Computed values

Crystal  Symmetry  Case  Theory  Remark  Result
TiSi2  Fddd  randomly located hydrogen interstitial defects (H_i), concentration of 11.9 per 100 host sites, no thermal vibrations, isotropic average  PBEsol + Kubo-Greenwood  not checked against measurements; the extrapolation to zero broadening is over 20% unsure  residual resistivity 17.2 μΩ cm; residual resistivity per defect concentration 1.4 μΩ cm per % of sites
FeSi2  P4/mmm  random distribution of iron vacancies, mean over directions with stationary atoms, defect-to-lattice-site ratio 6.2:100, or 19% of the iron positions  LDA + Kubo-Greenwood on PBEsol geometries  not checked against measurements; may be somewhat high, as the method gives the perfect crystal a resistivity too; the host has few or slow carriers, so it may be off severalfold  residual resistivity 201 μΩ cm; residual resistivity per defect concentration 32 μΩ cm per % of sites
Al3Zr  I4/mmm  randomly placed Zr atoms on Al sites, D023 structure, 12.0 per 100 lattice sites, or 16% of the Al sites, atoms at rest, averaged over directions  r2SCAN + Kubo-Greenwood on PBEsol geometries  not checked against measurements  residual resistivity 166 μΩ cm; residual resistivity per defect concentration 14 μΩ cm per % of sites
RhAl  Pm-3m  random distribution of rhodium vacancies, mean over directions with stationary atoms, defect-to-lattice-site ratio 2.8:100, or 6% of the rhodium positions  r2SCAN + Kubo-Greenwood on PBEsol geometries  not checked against measurements; the extrapolation to zero broadening is over 20% unsure  residual resistivity 33.0 μΩ cm; residual resistivity per defect concentration 12 μΩ cm per % of sites
Rh2Si  Pnma  randomly placed Si vacancies, 6.2 per 100 lattice sites, or 19% of the Si sites, atoms at rest, averaged over directions  PBEsol + Kubo-Greenwood  not checked against measurements; may be somewhat high, as the method gives the perfect crystal a resistivity too; the perfect host distorts too  residual resistivity 85.8 μΩ cm; residual resistivity per defect concentration 14 μΩ cm per % of sites
Al3Nb  I4/mmm  chemical (antisite) disorder, D0₂₂-type, degree of long-range order 0.75 on a scale from 0 (random) to 1 (ordered), no phonons, directionally averaged  LDA + Kubo-Greenwood on PBEsol geometries  not checked against measurements; may be somewhat high, as the method gives the perfect crystal a resistivity too; the host has few or slow carriers, so it may be off severalfold  residual resistivity 232 μΩ cm
IrAl  Pm-3m  randomly distributed substitutional Cu on Al sites, mean over directions with stationary atoms, defect-to-lattice-site ratio 11.8:100, or 24% of the aluminum positions  LDA + Kubo-Greenwood on PBEsol geometries  not checked against measurements; spin-orbit coupling, which is left out, would probably raise it  residual resistivity 44.9 μΩ cm; residual resistivity per defect concentration 3.8 μΩ cm per % of sites
CuAl2  I4/mcm  random distribution of copper vacancies, mean over directions with stationary atoms, defect-to-lattice-site ratio 6.2:100, or 19% of the copper positions  PBEsol + Kubo-Greenwood  not checked against measurements  residual resistivity 10.3 μΩ cm; residual resistivity per defect concentration 1.7 μΩ cm per % of sites
TiSi  Pnma  random distribution of titanium vacancies, mean over directions with stationary atoms, defect-to-lattice-site ratio 3.1:100, or 6% of the titanium positions  PBEsol + Kubo-Greenwood  not checked against measurements; may be somewhat high, as the method gives the perfect crystal a resistivity too; the host has few or slow carriers, so it may be off severalfold  residual resistivity 148 μΩ cm; residual resistivity per defect concentration 47 μΩ cm per % of sites
W  Im-3m  randomly placed interstitial O atoms, 3.0 per 100 lattice sites, atoms at rest, averaged over directions  PBEsol + Kubo-Greenwood  not checked against measurements; spin-orbit coupling, which is left out, would probably raise it  residual resistivity 22.7 μΩ cm; residual resistivity per defect concentration 7.6 μΩ cm per % of sites
W2N  I41/amd  random distribution of tungsten vacancies, mean over directions with stationary atoms, defect-to-lattice-site ratio 3.1:100, or 5% of the tungsten positions  PBEsol + Kubo-Greenwood  not checked against measurements  residual resistivity 80.9 μΩ cm; residual resistivity per defect concentration 26 μΩ cm per % of sites
WSi2  I4/mmm  randomly located carbon interstitial defects (C_i), concentration of 3.2 per 100 host sites, no thermal vibrations, isotropic average  r2SCAN + Kubo-Greenwood on PBEsol geometries  not checked against measurements; the extrapolation to zero broadening is over 20% unsure; the cells have too few levels near the Fermi level for a sure extrapolation; the host has few or slow carriers, so it may be off severalfold; the interstitials may not be on their most stable site; another site could change it twofold or more  residual resistivity 124 μΩ cm; residual resistivity per defect concentration 39 μΩ cm per % of sites
Ni2Al3  P-3m1  randomly located oxygen interstitial defects (O_i), 12.0 per 100 host sites, initial site from a DFT search, static lattice, directionally averaged  LDA + Kubo-Greenwood on PBEsol geometries  not checked against measurements; the interstitials may not be on their most stable site; another site could change it twofold or more; many interstitials left their starting site; not fully relaxed  residual resistivity 137 μΩ cm; residual resistivity per defect concentration 11 μΩ cm per % of sites
amorphous HfN  -  melt-quenched, atoms at rest  LDA + Kubo-Greenwood on PBEsol geometries  the same calculation in r2SCAN missed its lab check on glasses; the true value may be far higher, owing to localization; a learned potential made the glass  residual resistivity 382 μΩ cm
Ni2Si  Pnma  randomly distributed substitutional Ni on Si sites, mean over directions with stationary atoms, defect-to-lattice-site ratio 12.0:100, or 36% of the silicon positions  PBEsol + Kubo-Greenwood  not checked against measurements; a cell changed shape, which a film might not allow  residual resistivity 61.0 μΩ cm; residual resistivity per defect concentration 5.1 μΩ cm per % of sites